1. ordered InSbS$_{1.5}$Se$_{1.5}$ [No. 160], at 1 GPa: optB88-vdW mean electron mass 0.27 m_e
2. LiLaSn2O6 [Pmm2]: PBE+D3(BJ) mean electron mass 0.24 m_e
3. TiSiO$_4$ [No. 216]: DFT (r2SCAN) mean electron mass 3.93 m_e
4. β-CuCl, -0.8% uniaxial strain along [1-100]: r²SCAN+D3(BJ) mean electron mass 0.27 m_e; vs expt.: unstrained CuCl (cubic (Td), F-43m): electron mass = 0.4 m_e (single crystal)
5. PbSb2O6 [R3]: DFT-PBEsol mean electron mass 1.04 m_e
6. ordered CdCl$_{1.5}$Br$_{0.5}$ [No. 187]: PBEsol+D3(BJ) mean electron mass 0.22 m_e
7. Pb$_3$HfTi$_2$O$_9$ [No. 65], at 4 GPa: DFT-PBEsol mean electron mass 0.69 m_e
8. Tl$_3$AsS$_3$ [No. 160], -1% biaxial strain in the (11-20) plane: rSCAN mean electron mass 0.33 m_e
9. InGa$_2$P$_3$ [No. 119]: DFT-PBEsol mean electron mass 0.10 m_e
10. Th$_2$N$_2$Se [No. 139], on the lattice of Th2N2Te: mBJ (remark: doubtful) mean electron mass 1.10 m_e
11. ordered WSe$_{1.5}$S$_{0.5}$ [No. 8], -3% biaxial strain in the (100) plane: optB88-vdW (remark: doubtful) mean electron mass 0.48 m_e
12. vacancy-ordered double perovskite Cs$_2$SnCl$_6$, +2.4% biaxial strain in the (001) plane: WC mean electron mass 0.64 m_e